Simulation summary

SevenNet-l3i5 (machine-learned potential) gives rhombohedral RhIrNiAl (#160) a formation enthalpy of -0.33 eV atom⁻¹.

PBE predicts that Sc3CoGeSi (Pnma) has a formation enthalpy of -0.71 eV atom⁻¹.

optB86b-vdW gives hexagonal ZrSiC<sub>2</sub> (#186) a formation enthalpy of -0.02 eV atom⁻¹.

PW91 gives rhombohedral Ta<sub>2</sub>VC<sub>2</sub> (#166) (remark: doubtful: it includes the strain energy of another functional's geometry) a formation enthalpy of -0.57 eV atom⁻¹.

PBE+U gives orthorhombic BaVOF<sub>4</sub> (#43) a formation enthalpy of -3.48 eV atom⁻¹.

PET-OMat-S (machine-learned potential) gives orthorhombic ordered InTe<sub>0.5</sub>S<sub>0.5</sub> (#46) a formation enthalpy of -0.36 eV atom⁻¹.

PBE+D2 predicts that orthorhombic AlB<sub>3</sub>N<sub>3</sub>P (#25) (remark: doubtful: it includes the strain energy of another functional's geometry) has a formation enthalpy of -0.19 eV atom⁻¹.

LDA predicts that monoclinic KH<sub>2</sub>PO<sub>3</sub>Te (#8) (remark: doubtful: it includes the strain energy of another functional's geometry) has a formation enthalpy of -1.58 eV atom⁻¹.